4H-SiC, (Al_Si–Al_Si) defect complex, 4H polytype, charge 0, spin 1, on the quasi-cubic site of Si and the quasi-cubic site of Si, about Cs symmetry, nucleus: Si with 4 C at 1.86 to 1.90 Å, 3.75 Å from the atom with the most spin / HSE06 (remark: the ground state is unsure; probably depends on the cell's size; the isotropic part lacks core polarization) / principal ²⁹Si hyperfine value (smallest in size): 9.01 MHz / principal ²⁹Si hyperfine value (middle in size): 9.90 MHz / principal ²⁹Si hyperfine value (largest in size): 10.8 MHz